Calculated properties

r²SCAN+U predicts that In1 Mg2 Mo1 O6 (space group P1) has a mean phonon frequency (Mg) of 323 cm-1, a mean phonon frequency (In) of 171 cm-1, a mean phonon frequency (Mo) of 256 cm-1 and a mean phonon frequency (O) of 438 cm-1.

r²SCAN+rVV10 predicts that BaP (space group P-62m) has a mean phonon frequency (Ba) of 87 cm-1 and a mean phonon frequency (P) of 206 cm-1.

r²SCAN+U gives CrVO4-type TiPO4 (space group Cmcm) a mean phonon frequency (Ti) of 281 cm-1, a mean phonon frequency (P) of 644 cm-1 and a mean phonon frequency (O) of 527 cm-1.

r²SCAN+U predicts that MnTiGeO6 (space group P42nm) has a mean phonon frequency (Mn) of 337 cm-1, a mean phonon frequency (Ti) of 300 cm-1, a mean phonon frequency (Ge) of 264 cm-1 and a mean phonon frequency (O) of 487 cm-1.

r2SCAN gives Ca3 N3 Nb1 (space group Cmcm) a mean phonon frequency (Ca) of 205 cm-1, a mean phonon frequency (Nb) of 230 cm-1 and a mean phonon frequency (N) of 415 cm-1.

r2SCAN gives AgZn2AlS4 (space group I-42m) a mean phonon frequency (Ag) of 77 cm-1, a mean phonon frequency (Zn) of 142 cm-1, a mean phonon frequency (Al) of 334 cm-1 and a mean phonon frequency (S) of 270 cm-1.

r²SCAN+rVV10 gives Cu2 Hg1 Se1 Si1 Te3 (space group Cm) a mean phonon frequency of 142 cm-1, a Debye temperature of the mean phonon frequency of 271 K, a widest phonon gap of 132 cm-1, a zero point energy of 26.3 meV/atom and an isochoric specific heat at 298 K of 0.232 J/(g K).

r2SCAN gives AgInS2 (space group R-3m) a mean phonon frequency (Ag) of 64 cm-1, a mean phonon frequency (In) of 116 cm-1 and a mean phonon frequency (S) of 205 cm-1.

r2SCAN gives Ga1 Gd3 O6 (space group Cmc2_1) a mean phonon frequency (Gd) of 140 cm-1, a mean phonon frequency (Ga) of 250 cm-1 and a mean phonon frequency (O) of 411 cm-1.

r2SCAN predicts that Ge2 Nb2 Ru3 (space group R3m) has a mean phonon frequency of 188 cm-1, a Debye temperature of the mean phonon frequency of 361 K, a widest phonon gap of 0 cm-1, a zero point energy of 35.0 meV/atom and an isochoric specific heat at 298 K of 0.256 J/(g K).

r²SCAN+rVV10 predicts that B3 H8 Na1 (space group Pmn2_1) has a mean phonon frequency (Na) of 118 cm-1, a mean phonon frequency (B) of 616 cm-1 and a mean phonon frequency (H) of 1362 cm-1.

r²SCAN+rVV10 predicts that Fe1 Nb1 Te3 (space group P2_1/m) has a mean phonon frequency (Fe) of 190 cm-1, a mean phonon frequency (Nb) of 163 cm-1 and a mean phonon frequency (Te) of 114 cm-1.

r²SCAN+rVV10 predicts that Hg1 I6 Tl4 (space group P4/mnc) has a mean phonon frequency (Tl) of 37 cm-1, a mean phonon frequency (Hg) of 51 cm-1 and a mean phonon frequency (I) of 67 cm-1.

r²SCAN+rVV10 gives Ag2 S1 Se2 Sn1 (space group Cmc2_1) a mean phonon frequency (Ag) of 70 cm-1, a mean phonon frequency (Sn) of 136 cm-1, a mean phonon frequency (Se) of 142 cm-1 and a mean phonon frequency (S) of 234 cm-1.

r²SCAN+rVV10 predicts that As2 Pt1 Rb2 (space group Cmcm) has a mean phonon frequency (Rb) of 73 cm-1, a mean phonon frequency (Pt) of 86 cm-1 and a mean phonon frequency (As) of 150 cm-1.

r²SCAN+rVV10 predicts that K1 Pr1 S2 (space group R-3m) has a mean phonon frequency (K) of 125 cm-1, a mean phonon frequency (Pr) of 112 cm-1 and a mean phonon frequency (S) of 209 cm-1.